First-principles data

| crystal | space group | theory | result |
|---|---|---|---|
| AsGaNSb | Pmm2 | DFT (r2SCAN) | density of states within about 0.2 eV of the Fermi energy 0.230 states/eV per atom; average Fermi velocity 5.833 10⁵ m/s; Drude ħω_p (rms average over x, y and z) 3.518 eV; orientation-averaged ρλ product 26.23 10⁻¹⁶ Ω m² |
| Ag<sub>2</sub>AuSb | P-3m1 | PBEsol+SOC | density of states within about 0.2 eV of the Fermi energy 0.331 states/eV per atom; average Fermi velocity 9.669 10⁵ m/s |